First-principles data

| formula | symmetry | functional | result |
|---|---|---|---|
| trigonal ScNa3Br6 | No. 163 | r2SCAN | calculated Eg^dir 3.81 eV |
| Rb2LiCuTe2 | P-4m2 | HSE06 | calculated Eg^dir 2.09 eV |
| tetragonal TiFe2Si | No. 123 | r2SCAN | volume per atom 11.3 Å3/atom |
| Li2IrPt | P-6m2 | r2SCAN | enthalpy of formation -0.44 eV atom⁻¹ |